{"formula": "wurtzite gallium nitride", "case": "Pd incorporated on the Ga sublattice, net spin 2 μB at charge +1 and 3 μB at charge 0", "xc": "r2SCAN meta-GGA", "total mass-weighted distortion ΔQ (+1/0) [amu^½ Å]": 1.14, "largest atom displacement on changing charge state, +1/0 [angstrom]": 0.13}
{"formula": "an O vacancy near the interface of amorphous HfO2 on monolayer WSe2", "case": "5.0 Å into the amorphous HfO2 from interface 2, at a site bonded to 3 Hf", "xc": "HSE06+D3(BJ)", "remark": "one site in one model; one charge is only metastable; the defect moves or rebonds away from this site; a lower structure may be missing; this method missed its lab check; includes rebonding", "mass-weighted distortion ΔQ (+2/0) [amu^½ Å]": 12.6}
{"formula": "α-quartz SiO2", "sg": "P3221", "case": "vacancy of O, net spin 0 μB at charge 0 and 1 μB at charge -1", "xc": "r2SCAN meta-GGA", "remark": "the same atoms are lower as another defect; one charge would lose its carrier to a band", "total mass-weighted distortion ΔQ (0/-1) [amu^½ Å]": 4.39, "largest atom displacement on changing charge state, 0/-1 [angstrom]": 0.51}
{"formula": "monoclinic HfO2", "sg": "P21/c", "case": "Br on O's site, on the O site with 3 Hf neighbours at a mean 2.08 Å, net spin 1 μB at charge +4 and 0 μB at charge +3", "xc": "HSE06 hybrid DFT", "remark": "it has rearranged away from the named sites; one charge is never the lowest (negative U)", "total mass-weighted distortion ΔQ (+4/+3) [amu^½ Å]": 3.58, "largest atom displacement on changing charge state, +4/+3 [angstrom]": 0.19}
{"formula": "InGaZnO4", "sg": "P2/m", "case": "Sn on Ga's site next to a vacancy of O, with its cations ordered, on the O site with 2 Ga + 2 Zn neighbours at a mean 1.99 Å, net spin 1 μB at charge +2 and 0 μB at charge +1", "xc": "HISS", "remark": "one charge is never the lowest (negative U); the pair isn't bound at some charges", "total mass-weighted distortion ΔQ (+2/+1) [amu^½ Å]": 4.10, "largest atom displacement on changing charge state, +2/+1 [angstrom]": 0.25}
{"formula": "beta-silicon nitride", "sg": "P6_3/m", "case": "Rh incorporated on the Si sublattice, net spin 1 μB at charge -4 and 0 μB at charge -5", "xc": "HSE06 hybrid DFT", "remark": "an unsure charge correction", "total mass-weighted distortion ΔQ (-4/-5) [amu^½ Å]": 2.06, "largest atom displacement on changing charge state, -4/-5 [angstrom]": 0.17}
{"formula": "4H-silicon carbide", "case": "Co incorporated on the Si sublattice, on the hexagonal site of Si, net spin 4 μB at charge -1 and 3 μB at charge -2", "xc": "HSE06 hybrid DFT", "remark": "the spin is unsure", "total mass-weighted distortion ΔQ (-1/-2) [amu^½ Å]": 0.48, "largest atom displacement on changing charge state, -1/-2 [angstrom]": 0.04}
{"formula": "alpha-alumina", "case": "missing O atom, net spin 0 μB at charge +2 and 1 μB at charge +1", "xc": "HSE06 hybrid DFT", "total mass-weighted distortion ΔQ (+2/+1) [amu^½ Å]": 1.82, "largest atom displacement on changing charge state, +2/+1 [angstrom]": 0.18}
{"formula": "α-germanium", "case": "N-vacancy complex, net spin 0 μB at charge -1 and 1 μB at charge -2", "xc": "DD-r2SCAN", "remark": "the spin is unsure; depends on the cell's size", "total mass-weighted distortion ΔQ (-1/-2) [amu^½ Å]": 2.25, "largest atom displacement on changing charge state, -1/-2 [angstrom]": 0.10}
{"formula": "diamond cubic Si", "sg": "Fd-3m", "case": "In on Si's site next to a vacancy of Si, net spin 1 μB at charge 0 and 2 μB at charge -1", "xc": "r2SCAN meta-GGA", "remark": "it has rearranged away from the named sites; the spin is unsure", "total mass-weighted distortion ΔQ (0/-1) [amu^½ Å]": 0.42, "largest atom displacement on changing charge state, 0/-1 [angstrom]": 0.02}
{"formula": "zinc-blende InP", "sg": "F-43m", "case": "vacancy of P, net spin 1 μB at charge +2 and 0 μB at charge +1", "xc": "HSE06 hybrid DFT", "remark": "one charge is never the lowest (negative U)", "total mass-weighted distortion ΔQ (+2/+1) [amu^½ Å]": 10.92, "largest atom displacement on changing charge state, +2/+1 [angstrom]": 0.67}